We ran r²SCAN+SOC on electrons as charge carriers in monoclinic SiAs (remark: The undoped crystal's own electrons and holes change the coefficient by 10 μV/K or more up to 10¹⁸ per cm³ at 900 K, and the second set's often at heavier doping and lower temperature too. Those values hang on the gap, and on giving electrons and holes the same relaxation time. r2SCAN usually makes a gap too narrow. HSE06 gives these bands a gap of 1.51 eV) and found that its Seebeck coefficient at 600 K (doping 1e+18 per cm³) is -620 μV/K, its Seebeck coefficient at 600 K (doping 1e+19 per cm³) is -424 μV/K, its Seebeck coefficient at 600 K (doping 1e+20 per cm³) is -244 μV/K and its Seebeck coefficient at 600 K (doping 1e+21 per cm³) is -111 μV/K.
We ran r²SCAN+SOC on hole transport in Ag1 Ga1 La2 S5 (#36) (remark: The undoped crystal's own electrons and holes change the coefficient by 10 μV/K or more up to 10¹⁸ per cm³ at 900 K, and the second set's often at heavier doping and lower temperature too. Those values hang on the gap, and on giving electrons and holes the same relaxation time. r2SCAN usually makes a gap too narrow. HSE06 gives these bands a gap of 2.11 eV) and found that its Seebeck coefficient at 600 K (doping 1e+18 per cm³) is 794 μV/K, its Seebeck coefficient at 600 K (doping 1e+19 per cm³) is 596 μV/K, its Seebeck coefficient at 600 K (doping 1e+20 per cm³) is 398 μV/K and its Seebeck coefficient at 600 K (doping 1e+21 per cm³) is 204 μV/K.
When hole transport in ordered Mg0.75Zn0.25Te (#215) is calculated with r²SCAN+SOC, the Seebeck coefficient at 600 K (doping 1e+18 per cm³) is 626 μV/K, the Seebeck coefficient at 600 K (doping 1e+19 per cm³) is 428 μV/K, the Seebeck coefficient at 600 K (doping 1e+20 per cm³) is 237 μV/K and the Seebeck coefficient at 600 K (doping 1e+21 per cm³) is 90 μV/K.
When holes in LiH4IO6·H2O (P-1) is calculated with r²SCAN+SOC, the Seebeck coefficient at 600 K (doping 1e+18 per cm³) is 754 μV/K, the Seebeck coefficient at 600 K (doping 1e+19 per cm³) is 556 μV/K, the Seebeck coefficient at 600 K (doping 1e+20 per cm³) is 358 μV/K and the Seebeck coefficient at 600 K (doping 1e+21 per cm³) is 164 μV/K.
When electrons as charge carriers in Bi1 Ga1 O3 (#161) is calculated with r²SCAN+SOC, the Seebeck coefficient at 600 K (doping 1e+18 per cm³) is -638 μV/K, the Seebeck coefficient at 600 K (doping 1e+19 per cm³) is -440 μV/K, the Seebeck coefficient at 600 K (doping 1e+20 per cm³) is -247 μV/K and the Seebeck coefficient at 600 K (doping 1e+21 per cm³) is -88 μV/K.
We ran HSE06 hybrid DFT on electrons as charge carriers in Dy1 I1 S1 (#59) and found that its Seebeck coefficient at 600 K (doping 1e+18 per cm³) is -746 μV/K, its Seebeck coefficient at 600 K (doping 1e+19 per cm³) is -548 μV/K, its Seebeck coefficient at 600 K (doping 1e+20 per cm³) is -353 μV/K and its Seebeck coefficient at 600 K (doping 1e+21 per cm³) is -169 μV/K.
When holes in CaSnTeO6 (P-31c) is calculated with r²SCAN+SOC, the Seebeck coefficient at 600 K (doping 1e+18 per cm³) is 827 μV/K, the Seebeck coefficient at 600 K (doping 1e+19 per cm³) is 629 μV/K, the Seebeck coefficient at 600 K (doping 1e+20 per cm³) is 431 μV/K and the Seebeck coefficient at 600 K (doping 1e+21 per cm³) is 237 μV/K.
When hole transport in Ba1 N3 Ni1 (#12) is calculated with r²SCAN+SOC (remark: The undoped crystal's own electrons and holes change the coefficient by 10 μV/K or more up to 10¹⁹ per cm³ at 600 K and up to 10²⁰ at 900 K, and the second set's often at heavier doping and lower temperature too. Those values, of which some even have their sign reversed, hang on the gap, and on giving electrons and holes the same relaxation time. r2SCAN usually makes a gap too narrow. HSE06 gives these bands a gap of 1.66 eV; The holes are so heavy that they may hop rather than move in bands, which the calculation assumes), the Seebeck coefficient at 600 K (doping 1e+18 per cm³) is -52 μV/K, the Seebeck coefficient at 600 K (doping 1e+19 per cm³) is 293 μV/K, the Seebeck coefficient at 600 K (doping 1e+20 per cm³) is 404 μV/K and the Seebeck coefficient at 600 K (doping 1e+21 per cm³) is 207 μV/K.
When hole transport in Bi2 O7 Te2 (#12) is calculated with r²SCAN+SOC, the Seebeck coefficient at 600 K (doping 1e+18 per cm³) is 719 μV/K, the Seebeck coefficient at 600 K (doping 1e+19 per cm³) is 520 μV/K, the Seebeck coefficient at 600 K (doping 1e+20 per cm³) is 322 μV/K and the Seebeck coefficient at 600 K (doping 1e+21 per cm³) is 128 μV/K.
When hole transport in Ba1 Ge1 O6 Te1 (#163) is calculated with r²SCAN+SOC (remark: The holes are so heavy that they may hop rather than move in bands, which the calculation assumes), the Seebeck coefficient at 600 K (doping 1e+18 per cm³) is 834 μV/K, the Seebeck coefficient at 600 K (doping 1e+19 per cm³) is 636 μV/K, the Seebeck coefficient at 600 K (doping 1e+20 per cm³) is 437 μV/K and the Seebeck coefficient at 600 K (doping 1e+21 per cm³) is 239 μV/K.
When electrons as charge carriers in sulvanite Cu3NbTe4 is calculated with HSE06+SOC, the Seebeck coefficient at 600 K (doping 1e+18 per cm³) is -691 μV/K, the Seebeck coefficient at 600 K (doping 1e+19 per cm³) is -493 μV/K, the Seebeck coefficient at 600 K (doping 1e+20 per cm³) is -297 μV/K and the Seebeck coefficient at 600 K (doping 1e+21 per cm³) is -119 μV/K.
When electrons as charge carriers in Ca1 O5 Sn2 (#2) is calculated with HSE06+SOC, the Seebeck coefficient at 600 K (doping 1e+18 per cm³) is -442 μV/K, the Seebeck coefficient at 600 K (doping 1e+19 per cm³) is -249 μV/K and the Seebeck coefficient at 600 K (doping 1e+20 per cm³) is -91 μV/K.
When hole transport in ordered Ga0.5Al0.5As0.5P0.5 (#160) is calculated with HSE06+SOC, the Seebeck coefficient at 600 K (doping 1e+18 per cm³) is 596 μV/K, the Seebeck coefficient at 600 K (doping 1e+19 per cm³) is 400 μV/K, the Seebeck coefficient at 600 K (doping 1e+20 per cm³) is 221 μV/K and the Seebeck coefficient at 600 K (doping 1e+21 per cm³) is 90 μV/K.
We ran r²SCAN+SOC on electrons as charge carriers in K6 O7 Si2 (#14) and found that its Seebeck coefficient at 600 K (doping 1e+18 per cm³) is -491 μV/K, its Seebeck coefficient at 600 K (doping 1e+19 per cm³) is -296 μV/K and its Seebeck coefficient at 600 K (doping 1e+20 per cm³) is -122 μV/K.
We ran r²SCAN+SOC on electrons as charge carriers in γ-TaON and found that its Seebeck coefficient at 600 K (doping 1e+18 per cm³) is -698 μV/K, its Seebeck coefficient at 600 K (doping 1e+19 per cm³) is -500 μV/K, its Seebeck coefficient at 600 K (doping 1e+20 per cm³) is -303 μV/K and its Seebeck coefficient at 600 K (doping 1e+21 per cm³) is -123 μV/K.
We ran r²SCAN+SOC on electrons as charge carriers in Li2 Sn1 Zn1 (#225) (remark: The undoped crystal's own electrons and holes change the coefficient by 10 μV/K or more up to 10²¹ per cm³ at 300 K, up to 10²¹ at 600 K and up to 10²¹ at 900 K, and the second set's often at heavier doping and lower temperature too. Those values, of which some even have their sign reversed, hang on the overlap, and on giving electrons and holes the same relaxation time. r2SCAN can close a real gap. HSE06 gives these bands no gap) and found that its Seebeck coefficient at 600 K (doping 1e+18 per cm³) is 5 μV/K, its Seebeck coefficient at 600 K (doping 1e+19 per cm³) is 5 μV/K, its Seebeck coefficient at 600 K (doping 1e+20 per cm³) is 5 μV/K and its Seebeck coefficient at 600 K (doping 1e+21 per cm³) is 4 μV/K.
We ran r²SCAN+SOC on electrons in Sr3Ga3Ge2SbO14 (P321) and found that its Seebeck coefficient at 600 K (doping 1e+18 per cm³) is -463 μV/K, its Seebeck coefficient at 600 K (doping 1e+19 per cm³) is -268 μV/K and its Seebeck coefficient at 600 K (doping 1e+20 per cm³) is -104 μV/K.
When electrons as charge carriers in Ga1 Nb3 O9 (#26) is calculated with HSE06+SOC, the Seebeck coefficient at 600 K (doping 1e+18 per cm³) is -704 μV/K, the Seebeck coefficient at 600 K (doping 1e+19 per cm³) is -506 μV/K, the Seebeck coefficient at 600 K (doping 1e+20 per cm³) is -310 μV/K and the Seebeck coefficient at 600 K (doping 1e+21 per cm³) is -129 μV/K.
When electrons in Ca3P6O6N8 (P-3) is calculated with HSE06+SOC, the Seebeck coefficient at 600 K (doping 1e+18 per cm³) is -566 μV/K, the Seebeck coefficient at 600 K (doping 1e+19 per cm³) is -369 μV/K, the Seebeck coefficient at 600 K (doping 1e+20 per cm³) is -189 μV/K and the Seebeck coefficient at 600 K (doping 1e+21 per cm³) is -84 μV/K.
We ran r²SCAN+SOC on hole transport in Ag1 Cd2 Ga1 O4 (#121) (remark: The undoped crystal's own electrons and holes change the coefficient by 10 μV/K or more up to 10²⁰ per cm³ at 300 K, up to 10²¹ at 600 K and up to 10²¹ at 900 K, and the second set's often at heavier doping and lower temperature too. Those values, of which some even have their sign reversed, hang on the overlap, and on giving electrons and holes the same relaxation time. r2SCAN can close a real gap. HSE06 gives these bands a gap of 1.07 eV) and found that its Seebeck coefficient at 600 K (doping 1e+18 per cm³) is -57 μV/K, its Seebeck coefficient at 600 K (doping 1e+19 per cm³) is -52 μV/K, its Seebeck coefficient at 600 K (doping 1e+20 per cm³) is 15 μV/K and its Seebeck coefficient at 600 K (doping 1e+21 per cm³) is 186 μV/K.
When electrons as charge carriers in La6 O12 W1 (#148) is calculated with HSE06+SOC (remark: The electrons are so heavy that they may hop rather than move in bands, which the calculation assumes), the Seebeck coefficient at 600 K (doping 1e+18 per cm³) is -770 μV/K, the Seebeck coefficient at 600 K (doping 1e+19 per cm³) is -572 μV/K, the Seebeck coefficient at 600 K (doping 1e+20 per cm³) is -373 μV/K and the Seebeck coefficient at 600 K (doping 1e+21 per cm³) is -166 μV/K.
We ran r²SCAN+SOC on hole transport in Hf1 La2 N2 Se2 (#139) (remark: The undoped crystal's own electrons and holes change the coefficient by 10 μV/K or more up to 10¹⁸ per cm³ at 900 K, and the second set's often at heavier doping and lower temperature too. Those values hang on the gap, and on giving electrons and holes the same relaxation time. r2SCAN usually makes a gap too narrow. HSE06 gives these bands a gap of 1.59 eV) and found that its Seebeck coefficient at 600 K (doping 1e+18 per cm³) is 504 μV/K, its Seebeck coefficient at 600 K (doping 1e+19 per cm³) is 311 μV/K, its Seebeck coefficient at 600 K (doping 1e+20 per cm³) is 146 μV/K and its Seebeck coefficient at 600 K (doping 1e+21 per cm³) is 53 μV/K.
We ran r²SCAN+SOC on holes in Mg4CdTe5 (P3m1) and found that its Seebeck coefficient at 600 K (doping 1e+18 per cm³) is 467 μV/K, its Seebeck coefficient at 600 K (doping 1e+19 per cm³) is 276 μV/K, its Seebeck coefficient at 600 K (doping 1e+20 per cm³) is 127 μV/K and its Seebeck coefficient at 600 K (doping 1e+21 per cm³) is 54 μV/K.
When electrons as charge carriers in Cs1 H3 Mg1 (#166) is calculated with HSE06+SOC, the Seebeck coefficient at 600 K (doping 1e+18 per cm³) is -459 μV/K, the Seebeck coefficient at 600 K (doping 1e+19 per cm³) is -265 μV/K and the Seebeck coefficient at 600 K (doping 1e+20 per cm³) is -100 μV/K.